{"formula": "CuO7P2Zn", "sg": "C2/m", "xc": "PBEsol", "remark": "not the ground state", "density of electronic states g(E) within roughly 0.4 eV on either side of the Fermi level [states/eV per atom]": 0.189, "DOS spin polarization near EF [%]": -38.62, "maximum site-projected spin moment [μB]": 0.644, "configurational energy (C2 ordering taken as zero) [meV atom⁻¹]": 1.894}
{"formula": "tungsten molybdenum chromium nitride (W2Mo2CrN5)", "sg": "P3m1", "case": "at 15 GPa", "xc": "LDA", "density of electronic states g(E) within roughly 0.4 eV on either side of the Fermi level [states/eV per atom]": 0.607}